Computed values

Se3Y2 (space group C2/c, monoclinic)
functional: DFT-r2SCAN
mean electronic dielectric constant ε∞: 6.482
directionally averaged long-wavelength refractive index: 2.546

chalcopyrite P2SnZn, [001] axis strained uniaxially by -0.8%
functional: DFT-HSE06
calculated electronic band gap: 1.67 eV
experiment: unstrained P2SnZn (I-42d): band gap 1.45 eV (298 K)

Ga4AlSb5 (space group I-4)
functional: DFT-PBEsol
bulk modulus B0: 52 GPa

half-Heusler GePdTi, (110) biaxial strain, ε = +1.5%
functional: DFT-PBEsol
strain energy: 5.636 meV/atom
mean biaxial stress (tension positive): 3.471 GPa

AuBrO2Sr2 (space group R-3m, rhombohedral)
functional: WC
remark: doubtful
mh* (harmonic average over directions): 5.804 m_0

SnGe3C2 (space group P3m1), +1.6% biaxial strain in the (0001) plane
functional: DFT-r2SCAN
cell parameter a: 3.667 angstrom
cell length c: 8.980 angstrom
ρ: 5.725 g/cm³
average nearest-neighbour interatomic distance: 2.062 angstrom
min. Sn–1NN distance: 2.240 angstrom
longest Sn–X distance (X = first-shell neighbor): 2.240 angstrom

BaIInO6 (space group P312, trigonal)
functional: DFT-r2SCAN
static dielectric constant κ: 9.5

ZrMoN2 (space group Amm2)
functional: HISS
electronic DOS in a window of about ±0.2 eV centered on the Fermi energy: 0.154 states/eV per atom

NbO6ScSn2 (space group Amm2, orthorhombic)
functional: DFT-r2SCAN
remark: doubtful
electron effective mass m*: 1.01 m_0

Ag2CdS2Se2Sn (space group Fmm2, orthorhombic)
functional: DFT-HSE06
ρ: 5.249 g/cm³
average nearest-neighbour interatomic distance: 2.506 angstrom
cell parameter a: 8.221 angstrom
b-axis length: 8.419 angstrom
cell length c: 12.23 angstrom
mean distance d_avg of the 4 nearest atoms from the Sn site: 2.481 angstrom

MgVO3 (space group Cmcm)
functional: PET-OMat-S (machine-learned potential)
lowest q = 0 optical phonon frequency ν_opt (minus sign if imaginary): 88.84 1/cm

AlTa8 (space group I4/mmm, tetragonal), (001) biaxial strain, ε = -0.5%
functional: DFT-r2SCAN
remark: without LO-TO splitting
top zone-centre optical mode: 316 1/cm

Rh2In3 (space group P-3m1), -2.4% uniaxial strain along [0001]
functional: DFT-PBEsol
V/N: 18.7 Å³ per atom

BaLi2O4Ti (space group I-42m, tetragonal)
functional: HSE06+BSE
binding energy of the first direct exciton: 1.562 eV
energy of the lowest optically active exciton: 5.021 eV
real part of the complex refractive index at 589 nm with excitonic effects: 1.977

Al3InN2P2 (space group P3m1, trigonal), in the GaAl3N2P2 lattice
functional: DFT-PBEsol
lowest q = 0 optical phonon frequency ν_opt (minus sign if imaginary): 54.38 1/cm

AlGa2InSb4 (space group I-4, tetragonal), [110] axis strained uniaxially by +3%
functional: DFT-PBEsol
remark: doubtful: the gap is so narrow that the bands may be crossed or inverted
calculated electronic band gap: 0.11 eV